| Formula | Case | Method | Remark | Result |
|---|---|---|---|---|
| interstitial nitrogen near the Si(001)/SiO₂ interface (model 2) | 1.3 Å into the Si from interface 1, bonded to 3 Si at charge +1, bonded to 3 Si at charge -1 | HISS | one site in one model; includes a wider rearrangement of the stack; the defect moves or rebonds away from this site; the same calculation in HSE06 missed its lab check | transition level above valence band of Si (+1/-1) 1.05 eV |
| interstitial B near the Si(001)/Si₄O₅N₂ interface | 0.5 Å into the amorphous Si4O5N2 from interface 2, bonded to 1 O + 2 Si at charge +1, bonded to 1 N + 1 O + 1 Si at charge -1 | TASK | one site in one model; one charge is only metastable; its depth differs with its charge; the same calculation in HSE06 missed its lab check | transition level above valence band of Si (+1/0) 1.10 eV |